Sc$_{2}$TiGeO$_{7}$ (Cm) was studied in PET-OMAD-S (machine-learned potential) (remark: doubtful: the cell and its end members may not have kept one structure), where its energy of mixing from Sc2Ge2O7 and Sc2Ti2O7 in the C2/m structure equals -6.853 meV/atom.